Calculated properties

FeF4 [P42/mnm] by r²SCAN+U+rVV10 → enthalpy of formation -2.0 eV atom⁻¹